Computed values

Q: What does DFT (LDA) give for rhombohedral TaO (R-3m, rhombohedral) (remark: without LO-TO splitting)?
A: The top zone-centre optical mode is 350 cm^-1.

Task: estimate the DFT-HSE06 result for orthorhombic AlB3P2Sb2 (Cmm2, orthorhombic) (remark: without LO-TO splitting).
Answer: top zone-centre optical mode 653 cm^-1

Q: What does PET-OMat-S (machine-learned potential) give for rhombohedral Hf2ZnN (R-3m, rhombohedral) ((0001)-plane biaxial strain: +2.4%, cell clamped out of plane) (remark: without LO-TO splitting)?
A: The top zone-centre optical mode is 487 cm^-1.

Q: What does SOGGA give for RaNiBr6 (R-3m) (on the lattice of RaPdBr6) (remark: without LO-TO splitting)?
A: The top zone-centre optical mode is 253 cm^-1.

Task: estimate the DFT-PBEsol result for trigonal MgBe2As2 (P-3m1, trigonal) (remark: without LO-TO splitting).
Answer: top zone-centre optical mode 482 cm^-1

Q: What does DFT-PBEsol give for tetragonal Rh2ZnAl (P4/mmm, tetragonal) (remark: without LO-TO splitting)?
A: The top zone-centre optical mode is 347 cm^-1.

Q: What does PET-MAD-S 1.6 (machine-learned potential) give for rhombohedral Y2Zr3Zn2 (R3m, rhombohedral) (remark: without LO-TO splitting)?
A: The top zone-centre optical mode is 205 cm^-1.

Q: What does HSE12s give for fct FePt (uniaxially strained by +3% along [100], zero transverse strain) (remark: without LO-TO splitting)?
A: The top zone-centre optical mode is 202 cm^-1.